RbTaSCl4 (C2); HSE06+D3; calculated VBM–CBM gap 3.80 eV